Task: estimate the PW91 result for Pd3Te (Fm-3m).
Answer: electronic DOS in a window of about ±0.2 eV centered on the Fermi energy 0.462 states/eV per atom and average Fermi velocity 6.373 10⁵ m/s